Simulation summary

| Crystal | Symmetry | System | Method | Remark | Result |
|---|---|---|---|---|---|
| amorphous Al2O3 with 7.2 OH per nm² | - | reaction O-H* + MoO2Cl2 → O-MoO2Cl* + HCl at a full inhibitor layer of dichlorodimethylsilane (bound by SiMe2Cl2 + H* → SiC2H6Cl* + HCl; 3.6 per nm²), less one molecule per cell,, 1.11 nm² cell, gas at 10 Pa | transition-state theory on r2SCAN+rVV10 | not checked against measurements; one patch of a glass that a learned potential made; the slab has a lower form; with estimated vibrations | Arrhenius activation energy for reaction from the adsorbed state (400 °C) 1.23 eV; log10 of the pre-exponential factor for the reaction from the adsorbed state in s⁻¹ at 400 °C 11.4; log10 of the forward rate constant from the adsorbed state (s⁻¹) at 400 °C 2.2; log10(k_−1/s⁻¹) for the reverse step at 400 °C 10.7; log10 of the reactive sticking coefficient at 400 °C -10.4 |
| reaction Si2Cl6* → 2 SiCl3* on Si-terminated NbSi2(10-12) precovered with 3.9 CH3O per nm² | - | supercell area of 1.53 nm² | rev-vdW-DF2 | this method missed its lab check on clean surfaces' barriers; the surface itself rearranges; the layer rearranges into a higher form than its reference, and a lower one may exist; an adsorbed state may be short-lived; only an estimate, as no saddle converged | forward activation barrier from the adsorbed reactant 0.82 eV |
| clean 2×1 two-atomic-layer Ge film on Si(001) | - | reaction Si2H6(g) → Si2H5* + H* (dissociative adsorption) at the two atoms of one dimer (bare Ge and bare Ge), 2.36 nm² supercell | r2SCAN+rVV10 | this method missed its lab check on barriers | Ea (relative to the adsorbed state) 0.54 eV; TS energy vs. separated reactants -0.01 eV; reverse barrier 1.76 eV; effective energy barrier (largest climb from any state to any later state on the path) 0.54 eV |
| SrMoO₃(001)/wz-Al₀.₆₇Sc₀.₃₃N(0001)/SrMoO₃(001) heterostructure in short circuit with MoO₂ electrode termination at both interfaces | - | 8 cation planes thick, ordered alloy with zigzag chains of the rarer cation, cubic perovskite SrMoO3 strained to fit the film, single domain | r2SCAN+rVV10 | not checked against measurements | principal strain ε_min of the electrode constrained to the film lattice (negative if compressive) 0.1 %; maximum principal strain of the electrode matched to the film (tensile positive) 4.5 % |
| unsupported (111) nanosheet comprising 5 cationic layers of orthorhombic Pca21-Hf₀.₅Zr₀.₅O₂ | - | polar axis [001], Hf planes alternating with Zr planes, adsorbed F⁻ (positive face) and F on O sites (negative face), each at a coverage of 2 per 45 Å² | LDA on r2SCAN+rVV10 geometries | not checked against measurements; it may have no barrier to the lower form; only metastable | vacuum level (VL) offset of the +P face with respect to the −P face 0.11 eV |
| As dangling bond, one As, one Ga and one In backbond, near the Al₂O₃/In₀.₅Ga₀.₅As(001) interface with As-terminated In₀.₅Ga₀.₅As | - | 1.4 Å into the In0.5Ga0.5As from interface 2, the lower As-terminated (001) face of In0.5Ga0.5As against Al2O3, total charge +1, reaction: As-H + H in a bond of the channel → bare As + H2 | HISS | one path at one site in one model; the bonds that change differ from those named; an end point may not be fully relaxed; the path dips below its end; the products have a lower arrangement; not checked against measurements | E_final − [E(isolated DB⁰) + E(H₂, gas) + E(h⁺ at In₀.₅Ga₀.₅As VBM)] 0.11 eV |
| hexagonal La₂O₃ | P3̄m1 | vacancy-N pair (Va(La)–N(O)), charge state +1, total spin 1/2, O site with CN = 4 (avg. O–La 2.39 Å), point group ≈ C1 | DD-PBE0 on HSE06 geometries | - | N↑ − N↓ summed over all La atoms 0.02 electrons; N↑ − N↓ summed over all N atoms 0.66 electrons; N↑ − N↓ summed over all O atoms 0.32 electrons |
| the reactant complex of the gas-phase reaction Si(CH3)2(N(CH3)2)2 + HOSiH2OSiH2OH → Si(CH3)2(N(CH3)2)(OSiH2OSiH2OH) + HN(CH3)2 | - | singlet; path: proton relay through the neighboring OH; second reactant: a molecular model of a pair of neighbouring silanols; surface modeled: silica | ωB97X-D3(BJ) | - | scissile Si–N bond distance 1.75 Å; Mayer bond order of the Si–N bond broken in the reaction 0.97; scissile H–O bond distance 0.99 Å; Mayer bond order of the H–O bond broken in the reaction 0.86; Si-O bond distance (bond that forms during the reaction) 3.91 Å; Mayer bond index of the Si-O bond that the reaction creates 0.00 |
| β-Si₃N₄ | - | Si-site Sn, charge -1, spin 1/2, about Cs symmetry, nucleus: N with 2 Si at 1.68 Å and 1 Sn at 2.03 Å, 2.03 Å from the atom with the most spin | PBEsol on HSE06 geometries | this charge is never the stable one | isotropic ¹⁴N hfcc 52.0 MHz; ¹⁴N anisotropic hyperfine constant b (A∥ = a + 2b) 7.90 MHz; quadrupolar coupling constant CQ for nitrogen-14 -1.65 MHz; ∫(ρ↑ − ρ↓) dV over the atom's Voronoi cell 0.157 electrons |
| dissociative ionization of gas-phase SiOClBr by electron impact to give SiOBr⁺ + Cl + 2e⁻ | - | - | B2GP-PLYP-D3(BJ)//ωB97X-D3(BJ) | not checked against measurements | 0 K thermochemical threshold energy 13.19 eV |
| InAs(110) surface without adsorbates | - | reaction MoO2Cl2 → MoO2Cl* + Cl* (dissociative adsorption), 1.57 nm² supercell | rev-vdW-DF2//r2SCAN+rVV10 | not checked against measurements | E_ads before reaction (negative = bound) -1.16 eV; E(product) − E(separated reactants) -1.46 eV |
| (101̄0) face of AlN with no preadsorbed species | - | etch step SF4(g) → 2 F (each on 1 Al) + SF2 (on 1 N) (SF4 breaking its S-F bond), cell area 0.93 nm² | r2SCAN+rVV10 | charges from the smooth valence density | Bader charge summed over all atoms from the incoming gas in the adsorbed-product configuration -0.68 e |
| InMe3 adsorbed on fluorinated monoclinic HfO2(001), with 7.6 bridging F per nm² | - | adsorbed without dissociation, 0.95/nm² | r2SCAN+rVV10 | one of several forms of this termination; the surface is metastable, as it has a lower form | slab deformation energy 0.60 eV; adsorbate contribution to the deformation energy 0.98 eV; interaction term of the adsorption energy, with adsorbate and surface in their deformed geometries -2.81 eV; non-local dispersion part of the adsorption energy -0.45 eV |
| Si(001)-(2×1):H with rebonded SB steps | - | reaction SiHCl3(g) + H* → SiHCl2* + HCl(g) (exchange with a surface group; the two bonds swap partners) at a surface Si atom that is rebonded to a step, 4.73 nm² supercell | RPBE//r2SCAN+rVV10 | not checked against measurements | E_ads before reaction (negative = bound) 0.36 eV; ΔE_rxn from the separated reactants to the separated products 0.84 eV; reaction energy to the adsorbed product state, referenced to the separated reactants, before desorption 1.15 eV; energy needed to release the adsorbed product into the gas phase -0.31 eV |
| the reaction CH2CC* → CH2* + C2* on N-terminated ε-TaN(10-11) | - | - | RPBE//rev-vdW-DF2 | - | forward activation barrier from the adsorbed reactant 1.47 eV |
| C₂H₂ on hydroxylated monoclinic ZrO₂(1̄11) with 4.5 bridging OH per nm² | - | adsorbed without dissociation, 0.75/nm² | rev-vdW-DF2//r2SCAN+rVV10 | not checked against measurements; a bond of the surface opens | adsorption energy, defined as E(adsorbate/surface) − E(surface) − E(free adsorbate) -0.52 eV |